Computed values

ZrCo4Ge2 [P4_2/mnm] by DFT (r2SCAN) → μ_0M_s 0.79 T, Fermi-level spin polarization -26 %
CsPdP4O12 [P2_1] by DFT (r2SCAN) → ⟨V_Bader⟩(Cs) 37.0 Å3, ⟨V_Bader⟩(Pd) 12.4 Å3, ⟨V_Bader⟩(P) 3.0 Å3, ⟨V_Bader⟩(O) 16.5 Å3